Simulation summary

Task: estimate the r2SCAN result for Al1 B1 Ga1 N3 in P2$_{1}$.
Answer: cell volume per atom 10.0 Å³/atom

Q: What does r2SCAN give for ordered W$_{0.5}$Mo$_{0.5}$Mn in Fm-3m?
A: The formation energy per atom is 0.26 eV per atom.